First-principles data

DFT-r2SCAN gives Mg<sub>4</sub>SiS<sub>6</sub> (Cc) a Si 3p electron count per atom (filled states) of 2.3, a S 3p electron count per atom (filled states) of 5.2 and a centre of gravity of the occupied S 3p states with respect to the top of the valence band of -1.97 eV.

DFT-r2SCAN predicts that VCu<sub>4</sub>Au<sub>5</sub> (P4/mmm) has a D(E<sub>F</sub>) with spin-orbit interaction of 0.39 per eV per atom.

r2SCAN+rVV10 gives WO<sub>2</sub>F<sub>2</sub> (Pmc2<sub>1</sub>) an electric field gradient (EFG) V<sub>zz</sub> at tungsten nuclei of 11.6 ×10²¹ V/m², an asymmetry parameter η of the W EFG tensor of 0.35, an electric field gradient (EFG) V<sub>zz</sub> at fluorine nuclei of 7.90 ×10²¹ V/m² and an asymmetry parameter η of the F EFG tensor of 0.04.

DFT-r2SCAN predicts that Lu<sub>3</sub>NbO<sub>7</sub> (P-1) has a 11 component of the elastic stiffness tensor in Voigt notation of 315 GPa, a 12 component of the elastic stiffness tensor in Voigt notation of 123 GPa, a 13 component of the elastic stiffness tensor in Voigt notation of 122 GPa, a 22 component of the elastic stiffness tensor in Voigt notation of 263 GPa, a 23 component of the elastic stiffness tensor in Voigt notation of 99.2 GPa and a 33 component of the elastic stiffness tensor in Voigt notation of 295 GPa.

DFT-r2SCAN predicts that VNi<sub>6</sub>Ir (Amm2) has a m(V) of -0.48 Bohr magnetons and a m(Ir) of 0.32 Bohr magnetons.

DFT-r2SCAN predicts that NH<sub>4</sub>Sb<sub>4</sub>F<sub>13</sub> (I-4) has an electric field gradient (EFG) V<sub>zz</sub> at nitrogen nuclei of -0.30 ×10²¹ V/m², an asymmetry parameter η of the N EFG tensor of 0.00, an absolute value of the nuclear quadrupole coupling constant of nitrogen of 0.146 MHz, a highest NQR transition frequency for N of 0.110 MHz, an electric field gradient (EFG) V<sub>zz</sub> at hydrogen nuclei of 3.09 ×10²¹ V/m² and an asymmetry parameter η of the H EFG tensor of 0.01.

r2SCAN shifted to the HSE06 gap gives KPd(SO<sub>4</sub>)<sub>2</sub> (C2/m) a RI (long-wavelength limit) of 1.87, an electronic part of the relative permittivity (ε<sub>el</sub>) of 3.50, a refractive index at a wavelength of 589 nm of 2.00, an optical anisotropy Δn in the long-wavelength limit of 0.175, an optical anisotropy Δn (589 nm) of 0.233 and a threshold energy for direct absorption of 1 per micrometer of 2.64 eV.

GW (G0W0 from r2SCAN) predicts that CaLa<sub>2</sub>PdO<sub>6</sub> (P2<sub>1</sub>/c) has a calculated electronic band gap of 3.81 eV.

r2SCAN+U shifted to the HSE06 gap predicts that Mg30MnFeO32 (Pmmm) has a threshold energy for direct absorption of 1 per micrometer of 5.69 eV, a calculated optical absorption onset relative to E<sub>g</sub> of 1.86 eV, a threshold energy for direct absorption of 10 per micrometer of 6.39 eV, an α<sub>direct</sub> at λ = 589 nm of 0.00 per μm and a theoretical maximum power conversion efficiency of a 0.5 μm thick solar cell from direct absorption of 0.0 %.

DFT-r2SCAN gives Na<sub>6</sub>AuF<sub>12</sub> (P-1) an electron effective mass m<sub>e</sub>* (2° off the b-axis) of 6.9 mₑ.

DFT-r2SCAN predicts that CrRh<sub>5</sub>Ir<sub>2</sub> (I4/mmm) has an imaginary part of the dielectric constant due to interband transitions at 3 eV of 20 and an imaginary part of the dielectric constant due to interband transitions at 5 eV of 5.0.

DFT-HSE06 predicts that K<sub>2</sub>Ca<sub>2</sub>IrO<sub>6</sub> (C2/m) has a calculated smallest direct gap of 2.45 eV.

r2SCAN+rVV10 gives Li3Ba2USe6 (C2/m) an electron DOS effective mass of 12 mₑ, a CB effective density of states at 300 K of 1.1e+21 per cm³, a gap to the next-higher conduction band in the same spin channel of 0.00 eV, a m*<sub>DOS</sub>,h of 23 mₑ, a N<sub>V</sub> (300 K) of 2.7e+21 per cm³ and a splitting between the top valence band and the next same-spin band of 0.04 eV.

r2SCAN+U gives Rb<sub>3</sub>CeNb<sub>2</sub>O<sub>8</sub> (P-3m1) an E<sub>f</sub> of -2.89 eV per atom.

r2SCAN+rVV10 predicts that RbCuICl6 (C2) has an electron DOS effective mass of 9.8 mₑ, a CB effective density of states at 300 K of 7.7e+20 per cm³, a gap to the next-higher conduction band in the same spin channel of 0.78 eV, a m<sub>h</sub> of 15 mₑ, a m*<sub>DOS</sub>,h of 11 mₑ and a N<sub>V</sub> (300 K) of 9.1e+20 per cm³.

r2SCAN+U predicts that chenite Pb<sub>4</sub>Cu(SO<sub>4</sub>)<sub>2</sub>(OH)<sub>6</sub> has an absolute value of the nuclear quadrupole coupling constant of sulfur of 1.20 MHz and a highest NQR transition frequency for S of 0.667 MHz.

DFT-r2SCAN gives Sc<sub>5</sub>IrGa<sub>4</sub> (P4/mmm) a PDOS(E<sub>F</sub>) of scandium 3d orbitals per eV per atom of Sc of 0.50, a PDOS(E<sub>F</sub>) of iridium 5d orbitals per eV per atom of Ir of 0.78, a PDOS(E<sub>F</sub>) of gallium 4s orbitals per eV per atom of Ga of 0.043 and a PDOS(E<sub>F</sub>) of gallium 4p orbitals per eV per atom of Ga of 0.16.

DFT-HSE06 predicts that MgCN2 (R-3m) has a calculated electronic band gap of 5.08 eV.

r2SCAN+U predicts that YCrWO6 (Pna21) has a splitting between the top valence band and the next same-spin band of 0.00 eV.

r2SCAN+U gives Co<sub>3</sub>TeO<sub>8</sub> (P1) an average Bader volume per Co atom of 7.0 Å³, an average Bader volume per Te atom of 8.3 Å³ and an average Bader volume per O atom of 10.2 Å³.

DFT-r2SCAN gives SmNiSi3 (Cmmm) a plasma energy of 3.99 eV, a Fermi-surface rms average of v<sub>F</sub> of 6.41 ×10⁵ m/s, a ρλ of 21.1 ×10⁻¹⁶ Ω m², a min. plasma freq. of 2.56 eV, a largest principal value of ω<sub>p</sub> of 4.68 eV and a best-axis ρλ of 15.8 ×10⁻¹⁶ Ω m².

DFT-r2SCAN predicts that MnNiSi (P-62m) has a real part ε<sub>1</sub> of the complex permittivity for 633 nm light of 3.8 and an imaginary permittivity ε″ at 633 nm of 16.

r2SCAN+rVV10 gives Na<sub>2</sub>PbBr<sub>4</sub> (Cmmm) a Pb 6s electron count per atom (filled states) of 2.0, a centre of gravity of the occupied Pb 6s states with respect to the top of the valence band of -6.33 eV, a Pb 6p electron count per atom (filled states) of 1.4, a Br 4p electron count per atom (filled states) of 5.5 and a centre of gravity of the occupied Br 4p states with respect to the top of the valence band of -1.75 eV.

r2SCAN+U gives CuCoV<sub>4</sub>O<sub>12</sub> (P1) an average Bader charge of Cu of 1.34 e, an average Bader charge of Co of 1.52 e, an average Bader charge of V of 2.31 e and an average Bader charge of O of -1.01 e.